Simulation summary

Within HSE06-D3//r²SCAN+rVV10, RuCp2 adsorbed on bare Si(111), with adatoms and rest atoms (2×2) (coverage 0.65 × 10¹⁴ cm⁻², molecular state) (remark: the same calculation in r2SCAN+rVV10 missed its lab check; partly dissociated, with a bond stretched by over 18%) is found to have a ΔE$_{ads}$ (negative means binding) of -2.22 eV.
Within DFT-r2SCAN, Si,C-codoped wurtzite AlN with 4.17% of the cation sites occupied by Si and 4.17% of the anion sites by C (unstressed, one Al$_{46}$Si$_{2}$C$_{2}$N$_{46}$ SQS, uniform polarity inversion across the flat-layer hexagonal state) (remark: the same calculation in r2SCAN+rVV10 missed its lab check; real films switch at far lower fields) is found to have an intrinsic E$_{c}$ from the steepest slope of the path (forward) of 32.6 MV/cm and an intrinsic coercive field from the maximum slope of the switching path, backward of 33.2 MV/cm.
Ru incorporated on the Ce sublattice in ceria (CeO$_{2}$) was studied in DFT-HSE06, where its 0–0 transition energy for hole capture starting from charge state +1 equals 2.05 eV, its Franck–Condon relaxation energy on hole trapping by the +1 charge state equals 1.25 eV, its mean phonon energy ħω for hole capture at q = +1 equals 55 meV, its lower-bound estimate of the Huang–Rhys parameter S for hole trapping in charge state +1 equals 22.8, its classical hole capture barrier (q = +1) equals 0.13 eV and its photoluminescence peak energy for radiative recombination of a valence-band hole with the defect in charge state +1 equals 0.80 eV.
Within CCSD(T)//ωB97X-D3(BJ), gaseous Hf(O)H2 (name: dihydridooxohafnium) is found to have an AEA of 1.49 eV.